First-principles data

crystal; space group; case; functional; remark; substitution energy [eV]
alpha-AgGaO2; R-3m; Pd substituting for Ga, 1 in 7; hybrid DFT (HSE06); doubtful: it includes the strain energy of another functional's geometry; 4.5
La2GeI2; R-3m; P substituting for Ge, 1 in 7; r2SCAN-L; doubtful: it includes the strain energy of another functional's geometry; -3.0
K2VCl3F; Immm; S(Cl) (next to 1 V), 1-in-15 replacement; hybrid DFT (HSE06); not the ground state; 1.8
K2LaYO4 (potassium lanthanum yttrium oxide); No. 10; substitutional Rb impurity at the K site (site 2 of 2), 1 in 8; DFT (PBEsol); -; 0.3
Cu2ZnSnS3Se; P1; As(S) (site 2 of 3), 1-in-12 replacement; hybrid DFT (HSE06); -; 1.8
BaHf3N4 (barium hafnium nitride); P63/mmc; Cl(N) (3-fold site), 1-in-24 replacement; DFT (r2SCAN); doubtful; 1.9
CaZn11; I41/amd; Cd substituting for Zn (site 1 of 3), 1 in 22; r2SCAN+D4; -; 0.1
Bi4As2S3; P-3m1; Se(S) (3-fold site), 1-in-12 replacement; HSE06+D3(BJ); -; 0.0